DFT results

We ran transition-state theory on rev-vdW-DF2//r²SCAN+rVV10 (no better than guessing on published processes) on the initial uptake of bis(ethylbenzene)molybdenum after the inhibitor butanal (100 Pa; a layer with a one-molecule gap in each cell wherever it stays) on clean Mo(110) vs. a-Si₃N₄ bearing 4.3 NH₂/nm² and 4.3 NH/nm² (under 10 Pa of precursor) (remark: this method missed its lab check on sticking probabilities; first steps on ideal surfaces, not a film's selectivity; one patch of a glass that a learned potential made; the slab has a lower form; this approach missed its lab check on selectivity; uptake on Mo(110) may be too high; uptake on Si3N4 is rough) and found that its log10 of the uptake selectivity for Mo(110) over Si₃N₄ (ratio of rates) at 150 °C is -1.2, its log10 of the uptake selectivity for Mo(110) over Si₃N₄ (ratio of rates) at 250 °C is -0.8 and its log10 of the uptake selectivity for Mo(110) over Si₃N₄ (ratio of rates) at 350 °C is -0.5.